First-principles data

Q: What does PET-OMat-S (machine-learned potential) give for In$_5$NiPd$_4$ in #123?
A: The modulus of rigidity (Hill average) is 31.24 GPa, the Young's modulus (Voigt–Reuss–Hill average) is 85.29 GPa, the elastic constant C$_{11}$ is 128.5 GPa, the elastic constant C$_{12}$ is 90.91 GPa, the elastic constant C$_{13}$ is 95.91 GPa and the elastic constant C$_{33}$ is 127.0 GPa.

Q: What does SevenNet-l3i5 (machine-learned potential) give for Li$_3$MnPt$_4$Sn$_4$ in #215 (remark: not the ground state)?
A: The modulus of rigidity (Hill average) is 16.41 GPa, the Young's modulus (Voigt–Reuss–Hill average) is 46.22 GPa, the highest Γ-point phonon frequency of the simulation cell is 295.1 1/cm, the LiPtSn–MnPtSn mixing energy (F$\bar{4}$3m endmembers as reference) is 8.248 meV per atom, the Voigt-Reuss-Hill Poisson ratio ν$_{VRH}$ is 0.408 and the polycrystalline P-wave velocity is 3.388 km s⁻¹.

Q: What does EAM (force field) give for Al$_{11}$Cu in #12?
A: The modulus of rigidity (Hill average) is 27.08 GPa, the Young's modulus (Voigt–Reuss–Hill average) is 73.04 GPa, the Voigt-Reuss-Hill Poisson ratio ν$_{VRH}$ is 0.349, the polycrystalline P-wave velocity is 6.198 km s⁻¹, the v$_t$ (polycrystal) is 2.988 km s⁻¹ and the Debye temperature from elastic constants is 393.3 K.

Q: What does PET-OMat-S+D3(BJ) (machine-learned potential) give for Hf$_2$PtS$_4$Se$_2$ in #156?
A: The modulus of rigidity (Hill average) is 29.43 GPa, the Young's modulus (Voigt–Reuss–Hill average) is 72.02 GPa, the elastic constant C$_{11}$ is 143.5 GPa, the elastic constant C$_{12}$ is 33.63 GPa, the elastic constant C$_{13}$ is 16.18 GPa and the elastic constant C$_{33}$ is 42.66 GPa.

Task: estimate the PET-OMat-S (machine-learned potential) result for Ir$_2$Pt$_{12}$Rh in #87.
Answer: modulus of rigidity (Hill average) 65.95 GPa, Young's modulus (Voigt–Reuss–Hill average) 181.5 GPa, elastic constant C$_{11}$ 319.9 GPa, elastic constant C$_{12}$ 199.0 GPa, elastic constant C$_{13}$ 214.7 GPa and elastic constant C$_{33}$ 305.7 GPa

Q: What does SevenNet-l3i5 (machine-learned potential) give for ZnCdSi2As4 in I-4?
A: The modulus of rigidity (Hill average) is 22.02 GPa, the Young's modulus (Voigt–Reuss–Hill average) is 58.95 GPa, the highest Γ-point phonon frequency of the simulation cell is 333.5 1/cm, the Voigt-Reuss-Hill Poisson ratio ν$_{VRH}$ is 0.339, the polycrystalline P-wave velocity is 4.383 km s⁻¹ and the v$_t$ (polycrystal) is 2.164 km s⁻¹.

Task: estimate the PET-MAD-S 1.6+D3(BJ) (machine-learned potential) result for As$_2$GaIn$_3$Sb$_2$ in #38.
Answer: modulus of rigidity (Hill average) 24.25 GPa, Young's modulus (Voigt–Reuss–Hill average) 62.91 GPa, Voigt-Reuss-Hill Poisson ratio ν$_{VRH}$ 0.297, calculated Vickers hardness (empirical relation) 3.662 GPa, polycrystalline P-wave velocity 3.854 km s⁻¹ and v$_t$ (polycrystal) 2.070 km s⁻¹

Task: estimate the r2SCAN meta-GGA result for CoIr$_2$Ru in #123 (remark: doubtful).
Answer: modulus of rigidity (Hill average) 190.8 GPa, Young's modulus (Voigt–Reuss–Hill average) 474.9 GPa, elastic constant C$_{11}$ 609.1 GPa, elastic constant C$_{12}$ 105.6 GPa, elastic constant C$_{13}$ 224.0 GPa and elastic constant C$_{33}$ 461.0 GPa

Task: estimate the PET-OMAD-S (machine-learned potential) result for Nb5Ru3 in P4/mmm.
Answer: modulus of rigidity (Hill average) 48.73 GPa, Young's modulus (Voigt–Reuss–Hill average) 135.9 GPa, elastic constant C$_{11}$ 258.5 GPa, elastic constant C$_{12}$ 212.2 GPa, elastic constant C$_{13}$ 172.8 GPa and elastic constant C$_{33}$ 291.6 GPa

Task: estimate the PET-OMat-S (machine-learned potential) result for CGaMnMo in #164.
Answer: modulus of rigidity (Hill average) 86.80 GPa, Young's modulus (Voigt–Reuss–Hill average) 224.5 GPa, elastic constant C$_{11}$ 279.0 GPa, elastic constant C$_{12}$ 100.6 GPa, elastic constant C$_{13}$ 150.8 GPa and elastic constant C$_{33}$ 273.7 GPa

Task: estimate the MACE-MPA-0 (machine-learned potential) result for Ba2Sc2Sb2P in I4/mmm.
Answer: modulus of rigidity (Hill average) 24.49 GPa, Young's modulus (Voigt–Reuss–Hill average) 60.71 GPa, elastic constant C$_{11}$ 105.5 GPa, elastic constant C$_{12}$ 20.76 GPa, elastic constant C$_{13}$ 11.72 GPa and elastic constant C$_{33}$ 63.15 GPa

Task: estimate the PET-OMAD-S (machine-learned potential) result for Ge$_4$Hf$_2$Ti$_3$ in #14.
Answer: modulus of rigidity (Hill average) 80.46 GPa, Young's modulus (Voigt–Reuss–Hill average) 200.2 GPa, Voigt-Reuss-Hill Poisson ratio ν$_{VRH}$ 0.244, polycrystalline P-wave velocity 5.174 km s⁻¹, v$_t$ (polycrystal) 3.009 km s⁻¹ and Debye temperature from elastic constants 391.0 K

Q: What does DFT (PBEsol) give for Al$_2$Ga$_2$PSb$_3$ in #25?
A: The modulus of rigidity (Hill average) is 33.02 GPa, the Young's modulus (Voigt–Reuss–Hill average) is 83.39 GPa, the highest Γ-point phonon frequency of the simulation cell is 404.0 1/cm, the Voigt-Reuss-Hill Poisson ratio ν$_{VRH}$ is 0.263, the calculated Vickers hardness (empirical relation) is 4.986 GPa and the polycrystalline P-wave velocity is 4.717 km s⁻¹.

Q: What does PET-OMAD-S+D3(BJ) (machine-learned potential) give for In4Se3S in P2/m?
A: The modulus of rigidity (Hill average) is 17.39 GPa, the Young's modulus (Voigt–Reuss–Hill average) is 44.87 GPa and the Voigt-Reuss-Hill Poisson ratio ν$_{VRH}$ is 0.290.

Task: estimate the SevenNet-l3i5 (machine-learned potential) result for RuRh2Ga3 in P-3m1.
Answer: modulus of rigidity (Hill average) 31.64 GPa, Young's modulus (Voigt–Reuss–Hill average) 89.88 GPa, elastic constant C$_{11}$ 235.8 GPa, elastic constant C$_{12}$ 168.2 GPa, elastic constant C$_{13}$ 159.1 GPa and elastic constant C$_{33}$ 244.6 GPa

Q: What does SevenNet-0 (machine-learned potential) give for CaO$_2$Y$_2$ in #139 (remark: doubtful: it relaxed to a cell whose proportions differ from the given one's by over 8%)?
A: The modulus of rigidity (Hill average) is 15.19 GPa, the Young's modulus (Voigt–Reuss–Hill average) is 41.00 GPa, the elastic constant C$_{11}$ is 88.67 GPa, the elastic constant C$_{12}$ is 71.25 GPa, the elastic constant C$_{13}$ is 32.58 GPa and the elastic constant C$_{33}$ is 37.21 GPa.